First-principles data

## LaTiN₂ [Pnma]
r²SCAN results
B0: 167 GPa

## LiScAu₆ [Fm3̄m]
r²SCAN results
density: 14.77 g/cm^3
decomposition energy (negative if stable): 98 meV per atom
cohesion energy: 3.67 eV per atom
Fermi-level density of states: 0.38 per eV per atom

## Rb2ZrAs2 [P42/mcm]
r²SCAN+rVV10 results
εs: 12.7

## Sc₄Tc₂AlSi [P4/mmm], (111) face
r²SCAN results
E_vac − EF: 3.58 eV

## DyTa₃Se₆ [P6₃22]
r²SCAN with the gap of HSE06, with independent particles results
film extinction coefficient at 365 nm: 1.24
Re(ñ) of the film at 365 nm: 2.85

## Zn₄P₂Te [Fd3̄m]
HSE06 results
calculated minimum direct band gap: 1.22 eV

## Zr₁₁VO₂₄ [P1]
HSE06, on the structure from r²SCAN+U, of the electrons alone, at long wavelengths results
birefringence δ: 0.063
refractive index: 2.144

## ordered Na₀.₅Li₀.₅C₆ [P6̄m2]
r²SCAN results
B0: 149 GPa